DFT results

[PBEsol] Ga3AlN3P (Pm, no. 6): enthalpy of formation = -0.57 eV atom⁻¹